[HSE06 with spin–orbit coupling] La2BiO5 (space group P21/c), holes: maximum power factor divided by relaxation time at 300 K = 12 ×10¹⁰ W/(m K² s), maximum power factor divided by relaxation time at 600 K = 18 ×10¹⁰ W/(m K² s), maximum power factor divided by relaxation time at 900 K = 16 ×10¹⁰ W/(m K² s)
[r²SCAN] RhSi2Y2 (space group C2/m): square root of the per-axis mean-square displacement (MSD) of Y at 298 K = 0.072 Å, square root of the per-axis mean-square displacement (MSD) of Rh at 298 K = 0.069 Å, square root of the per-axis mean-square displacement (MSD) of Si at 298 K = 0.076 Å